{"compound": "BiAsSb₆Se₁₂", "space_group": "Pm", "system": "(001) plane strained biaxially by -0.5%", "method": "PBE+D3(BJ)", "a-axis length [Å]": 6.926, "unit cell dimension b [Å]": 3.985, "lattice constant c [Å]": 18.91, "theoretical density [g/cm³]": 6.289, "⟨d_NN⟩ [Å]": 2.786, "min. Bi–1NN distance [Å]": 2.887}
{"compound": "HfWO₄", "space_group": "P2₁", "method": "r²SCAN", "a-axis length [Å]": 5.032, "unit cell dimension b [Å]": 4.991, "lattice constant c [Å]": 5.318, "theoretical density [g/cm³]": 10.84, "⟨d_NN⟩ [Å]": 2.057, "interaxial angle β in the conventional cell [degrees]": 102.2}
{"compound": "LaY₃O₆", "space_group": "R3", "system": "(0001) plane strained biaxially by -1.5%", "method": "GGA-PBEsol", "a-axis length [Å]": 5.770, "lattice constant c [Å]": 15.28, "theoretical density [g/cm³]": 5.671, "⟨d_NN⟩ [Å]": 2.220, "min. O–1NN distance [Å]": 2.199, "longest center-to-vertex distance in the O coordination polyhedron [Å]": 2.533}
{"compound": "Ga₂AlP₃", "space_group": "I4̄m2", "system": "(001) plane strained biaxially by -2.4%", "method": "GGA-PBE", "a-axis length [Å]": 3.801, "lattice constant c [Å]": 16.84, "theoretical density [g/cm³]": 3.538, "⟨d_NN⟩ [Å]": 2.362, "min. P–1NN distance [Å]": 2.361, "longest center-to-vertex distance in the P coordination polyhedron [Å]": 2.365}
{"compound": "ordered Hf₀.₂₅Zr₀.₂₅Ti₀.₅O₂", "space_group": "Pm", "method": "GGA-PBE", "a-axis length [Å]": 4.747, "unit cell dimension b [Å]": 3.129, "lattice constant c [Å]": 9.514, "theoretical density [g/cm³]": 5.798, "⟨d_NN⟩ [Å]": 2.002, "interaxial angle β in the conventional cell [degrees]": 90.06}
{"compound": "ordered Sn₀.₅Ge₀.₅S", "space_group": "Cm", "system": "(001) plane strained biaxially by -1.5%", "method": "LDA", "a-axis length [Å]": 6.662, "unit cell dimension b [Å]": 3.814, "theoretical density [g/cm³]": 5.154, "⟨d_NN⟩ [Å]": 2.658}
{"compound": "RbCuVF₅", "space_group": "Imma", "method": "PBE+U", "a-axis length [Å]": 6.178, "unit cell dimension b [Å]": 7.671, "lattice constant c [Å]": 10.98}
{"compound": "MgCo₆Ge₂Si₄", "space_group": "P6/mmm", "method": "GGA-PBE", "a-axis length [Å]": 4.949, "lattice constant c [Å]": 7.570}
{"compound": "IrCoSi₂", "space_group": "P2₁", "system": "uniaxially strained by +2.4% along [001]", "method": "GGA-PBE", "a-axis length [Å]": 4.561, "unit cell dimension b [Å]": 4.595, "lattice constant c [Å]": 4.736, "theoretical density [g/cm³]": 10.28, "⟨d_NN⟩ [Å]": 2.379, "min. Si–1NN distance [Å]": 2.353}
{"compound": "La2CH2", "space_group": "I-4m2", "system": "at 8 GPa", "method": "r²SCAN", "a-axis length [Å]": 3.830, "lattice constant c [Å]": 14.31, "theoretical density [g/cm³]": 4.619, "⟨d_NN⟩ [Å]": 2.283, "min. H–1NN distance [Å]": 2.253, "longest center-to-vertex distance in the H coordination polyhedron [Å]": 2.328}
{"compound": "Mg₄ScCrO₇", "space_group": "P6₃/mmc", "method": "PBE+U", "a-axis length [Å]": 3.317, "lattice constant c [Å]": 32.65}
{"compound": "Li4AuCuSb2", "space_group": "R3m", "system": "+2% biaxial strain in the (0001) plane", "method": "GGA-PBEsol", "a-axis length [Å]": 4.603, "lattice constant c [Å]": 21.96, "theoretical density [g/cm³]": 6.575, "⟨d_NN⟩ [Å]": 2.721, "min. Li–1NN distance [Å]": 2.690, "longest center-to-vertex distance in the Li coordination polyhedron [Å]": 3.287}